DFT results

Y2CuTe, (010)-cut slab, ~11 Å thick, indexed on the ordered crystal's axes, outermost Te replaced by S
functional: GAM
DOS within ~0.2 eV of EF: 1.000 states/eV per atom

Nb6InS8 (space group P3)
functional: GGA-PBEsol
bulk modulus: 110 GPa

Yb2GdIn3 (space group P-3m1)
functional: r²SCAN
remark: doubtful: the cell and its end members may not have kept one structure
excess enthalpy over a mechanical mixture of Pm-3m YbIn and Pm-3m GdIn: 2.620 meV per atom

Ti2Al (space group Pnma)
functional: LDA
DOS within ~0.4 eV of EF: 1.063 states/eV per atom

ordered Sn0.0625Ge0.0625Si0.875 (space group F-43m)
functional: CAM-B3LYP
calculated largest gap near EF: 3.449 eV
calculated ε(lowest unoccupied) − ε(highest occupied): 3.449 eV

Ti3TaC2N2 (11-20) surface (space group R-3m), 4.6 Å thick layer
functional: HSE
calculated Eg: 0.00 eV

CaAsP2 (space group P-1)
functional: r2SCAN+D3(BJ)
calculated Eg: 0.67 eV

Ni2SiO4 (space group Fd-3m), H substituting for O, 3.12% H
functional: HSE
length of lattice vector a: 8.060 Å
⟨dNN⟩ at the dopant site: 1.474 Å
volumetric strain based on volume per atom: 0.446 %

MgCd4Zn3S8 (space group Pm), neutral sulfur vacancy defect (site 5 of 8), cell size N_atoms = 32
functional: DD-r2SCANH
calculated largest gap near EF: 2.800 eV
calculated ε(lowest unoccupied) − ε(highest occupied): 2.800 eV

HfAu4 (space group Fmmm)
functional: PET-MAD-S 1.6 (machine-learned potential)
atomic volume: 18.3 Å³/atom

ZrNbTe4 (space group C2/m), freestanding sheet, 2-layer-thick film
functional: r²SCAN
DOS within ~0.2 eV of EF: 0.545 states/eV per atom

GdCuGe (space group P6_3/mmc)
functional: GGA-PBEsol
bulk modulus: 94 GPa

CaZr4Zn5 (1 1 0) surface (space group P4/mmm), 4.7 Å thick layer
functional: PET-OMAD-S (machine-learned potential)
surface energy γ: 1.45 J/m2

VSe2H (space group R3m), freestanding sheet, 3-layer-thick film
functional: rVV10
EA: 4.61 eV

In3Al2N2P3 (space group R3m), (11-20) surface, 7.6 Å film
functional: GGA-PBEsol
ionization potential (IP): 5.45 eV

ordered GaTe0.5Se0.5, freestanding sheet
functional: GGA-PBEsol
EA: 3.92 eV

ordered Hg0.5Zn0.5Se (space group P3m1), neutral native mercury interstitial, 48-atom supercell, elemental reference states
functional: r2SCAN+D3(BJ)
remark: doubtful: it includes the strain energy of another functional's geometry
formation energy E_f: 1.15 eV

In5Sn2Bi5 (space group C2/m), germanium substituting for bismuth (12-fold site), 1 of 15 replaced
functional: GGA-PBEsol
length of lattice vector a: 11.31 Å
b: 5.136 Å
c-axis lattice parameter: 12.49 Å
⟨d⟩ from the doped site to its 12 NNs: 3.354 Å
volumetric strain based on volume per atom: -1.413 %

L21 NbRu2Al, silicon substituting for aluminum, 1 of 8 replaced
functional: HSE
substitution energy: 0.72 eV

ordered Mg0.75Cd0.25O (space group Pmn2_1), antimony substituting for magnesium (site 1 of 2), 1 of 12 replaced
functional: AM05
remark: doubtful: it includes the strain energy of another functional's geometry
substitution energy: 4.93 eV

Ti3InS6 (space group R-3), neutral indium vacancy defect, cell size N_atoms = 40
functional: HSE
DOS within ~0.4 eV of EF: 0.289 states/eV per atom

ThNiSi (1 1 0) surface (space group I4_1md), 4.3 Å thick layer
functional: GGA-PBEsol
EA: 3.33 eV

BeZn2SSe2 (1 0 0) surface (space group Imm2), 7.6 Å thick layer
functional: HLE17
ionization potential (IP): 7.32 eV

Si3Ge2Sn (space group Cm)
functional: vdW-DF2
effective mass of electrons: 0.17 m_0

PtB (1 0 0) surface (space group I4/mmm), 7.6 Å thick layer
functional: HSE
DOS within ~0.2 eV of EF: 0.409 states/eV per atom

SrCu3Ge2 (space group C2/m), (110) surface, 7.8 Å film
functional: HSE
WF: 3.48 eV

MoRh2Al (1 1 0) surface (space group P4/mmm), 4.0 Å thick layer
functional: v2-sregTM
calculated Eg: 0.00 eV

NaRuPb2O6 (space group P21/c), (001) surface, 16.1 Å film
functional: SevenNet-l3i5 (machine-learned potential)
surface energy γ: 0.39 J/m2

FeCo4Ga5 (space group P4/mmm), (101) surface, 11.1 Å film
functional: N12
remark: doubtful: it includes the strain energy of another functional's geometry
surface energy γ: 2.52 J/m2

Al4PAsSb2 (space group P3m1)
functional: PET-OMAD-S+D3(BJ) (machine-learned potential)
bulk modulus: 65 GPa

FrSbO3 (space group P-1), neutral antimony vacancy defect, cell size N_atoms = 30
functional: HSE
average outward displacement of the defect's nearest neighbors: 0.186 Å
maximum host-atom displacement: 0.360 Å

Al6PAs5 (space group Cm)
functional: LDA
reciprocal of the direction-averaged inverse hole effective mass: 0.246 m_0